With PBEsol on HSE06 geometries, we obtain for an oxygen divacancy (V_{O}–V_{O}) in alpha-quartz germanium oxide [P3₁21] (charge -1, spin 1/2, about C2 symmetry, nucleus: Ge with 2 O at 1.83 Å, with the most spin) a C_Q(⁷³Ge) of 32.5 MHz and a spin density integrated over the atom's Voronoi cell of 0.219 electrons.

Calculations on a germanium-for-aluminum substitution in alpha-aluminium oxide (charge -2, spin 1/2, about C3 symmetry, nucleus: Ge with 3 O at 2.05 Å, part of the defect and with the most spin) with DD-PBE0 on HSE06 geometries (remark: this charge is never the stable one) yield a C_Q(⁷³Ge) of 159 MHz and a spin density integrated over the atom's Voronoi cell of 0.558 electrons.

With r²SCAN on HSE06 geometries, we obtain for a germanium-for-nitrogen substitution in beta-trisilicon tetranitride [P6₃/m] (charge +2, spin 1/2, on the N site with 3 Si at a mean 1.73 Å, about C1 symmetry, nucleus: Ge with 1 N at 2.07 Å and 3 Si at 2.23 to 2.35 Å, part of the defect and with the most spin) (remark: this charge is never the stable one) a C_Q(⁷³Ge) of 165 MHz and a spin density integrated over the atom's Voronoi cell of 0.319 electrons.

With PBEsol on HSE06 geometries, we obtain for Ge on Si's site next to P on Si's site in alpha-quartz SiO2 [P3221] (charge 0, spin 1/2, about C1 symmetry, nucleus: Ge with 4 O at 1.78 to 2.12 Å, part of the defect and with the most spin) (remark: this charge is never the stable one) a C_Q(⁷³Ge) of 31.7 MHz and a spin density integrated over the atom's Voronoi cell of 0.456 electrons.